BEEF-vdW on rev-vdW-DF2 geometries run on clean Al(111) single-crystal surface, ordered monolayer of the thiol C11H22S (R-SH → RS* + ½ H2, R = undec-10-enyl), 4.15 × 10¹⁴ molecules/cm², 2 per cell (remark: not checked against measurements) finished: work function of the surface without the monolayer = 4.27 eV
optB88-vdW on rev-vdW-DF2 geometries run on clean NiAl(110) surface, ordered monolayer of the thiol C7H8S (R-SH → RS* + ½ H2, R = benzyl), 4.33 × 10¹⁴ molecules/cm², 2 per cell (remark: not checked against measurements; noisy by about 0.05 eV) finished: work function of the surface without the monolayer = 4.88 eV
r2SCAN+rVV10 on rev-vdW-DF2 geometries run on clean Ta(110) single-crystal surface, ordered monolayer of the carboxylic acid C12H25NO2 (R-COOH → RCOO* + ½ H2, R = 11-aminoundecyl), 4.35 × 10¹⁴ molecules/cm², 1 per cell (remark: not checked against measurements) finished: work function of the surface without the monolayer = 5.01 eV
optB88-vdW on rev-vdW-DF2 geometries run on bare Ir(111), ordered monolayer of the alcohol C10H5F17O (R-OH → RO* + ½ H2, R = 1H,1H,2H,2H-perfluorodecyl), 2.62 molecules per nm², 1 per cell (remark: not checked against measurements; noisy by about 0.05 eV) finished: work function of the surface without the monolayer = 5.78 eV
optB88-vdW on rev-vdW-DF2 geometries run on clean Au(111) single-crystal surface, ordered monolayer of the sulfonic acid C6H6O3S (R-SO3H → RSO3* + ½ H2, R = phenyl), 3.43 × 10¹⁴ molecules/cm², 1 per cell (remark: not checked against measurements; noisy by about 0.05 eV; without the herringbone reconstruction) finished: work function of the surface without the monolayer = 5.49 eV
optB88-vdW on rev-vdW-DF2 geometries run on clean Ni(111) single-crystal surface, ordered monolayer of the amine C10H6F17N (R-NH2 → RNH2*, R = 1H,1H,2H,2H-perfluorodecyl), 2.4 × 10¹⁴ molecules/cm², 1 per cell (remark: not checked against measurements; noisy by about 0.05 eV) finished: work function of the surface without the monolayer = 5.39 eV
r2SCAN+rVV10 on rev-vdW-DF2 geometries run on clean Pt(111) single-crystal surface, ordered monolayer of the phosphonic acid C12H27O3P (R-PO(OH)2 → RPO3H* + ½ H2, R = dodecyl), 5 × 10¹⁴ molecules/cm², 1 per cell (remark: not checked against measurements) finished: work function of the surface without the monolayer = 5.84 eV
rev-vdW-DF2 run on uncoated θ-TaN(0001) whose outermost layer is Ta, ordered monolayer of the thiol C12H26S (R-SH → RS* + ½ H2, R = dodecyl), 5.38 × 10¹⁴ molecules/cm², 2 per cell (remark: not checked against measurements) finished: work function of the surface without the monolayer = 5.29 eV
optB88-vdW on rev-vdW-DF2 geometries run on bare Pd(111), ordered monolayer of the amine C8H19N (R-NH2 → RNH2*, R = octyl), 3.81 molecules per nm², 1 per cell (remark: not checked against measurements; r2SCAN+rVV10's magnetism here may be an artefact; noisy by about 0.05 eV) finished: work function of the surface without the monolayer = 5.59 eV